With r²SCAN+rVV10, we obtain for Tl3TaTe4 (I-43m) a net moment of 0.00 μB per atom.
Calculations on the (101) surface of Sr3SiO5 (P4/ncc) with r2SCAN yield a surface energy of 1.04 J/m².
Calculations on the Mg2Ag5Sn(001) surface (P4/mmm) (sites: 1) with RPA, on RPBE's structures yield an adsorption energy of H2O in the RPA of -0.73 eV, an adsorption energy of NH3 in the RPA of -0.99 eV and an adsorption energy of H2O less that of NH3 in the RPA of 0.25 eV.
With r2SCAN, we obtain for the CsCl-type OsAl(100) surface a work function of 4.10 eV.
With r2SCAN, we obtain for tetragonal PbTiO3 a density of 7.60 g/cm³, an energy above competing phases of -27 meV/atom and a cohesive energy of 5.75 eV/atom. When PbTiO3 (P4mm) is measured, the density is 7.72 g/cm³ (ceramic).
Calculations on V2Mn3Al (Cmmm) with r2SCAN yield a mean energy of a set of vacancies of 2.12 eV.
Calculations on Ga7AlAs8 (F-43m) with a search for surface states (r²SCAN) yield a computed reach of empty surface states into the gap of 0.00 eV, a computed reach of filled surface states into the gap of 0.00 eV and a computed part of the gap that surface states fill of 0.00 eV.
With r2SCAN, we obtain for Hf3Ru3GeAs2 (P-62m) a volume of 16.1 Å³ per atom.
Calculations on the Na2CaSnS4(101) surface (I-4) with r2SCAN (remark: perhaps lowered by a distortion) yield a surface energy of 0.47 J/m².
With r2SCAN, we obtain for ErPt7 (Fm-3m) a density of 19.83 g/cm³, an energy above competing phases of 21 meV/atom and a states at Fermi level of 1.09 per eV per atom.
Calculations on the (101) surface of MnP-type VAs (Pnma) with r2SCAN yield a surface energy of 1.35 J/m².
Calculations on Mn2RhTe6 (C2/m) with r²SCAN+rVV10 yield a net moment of 0.66 μB per atom.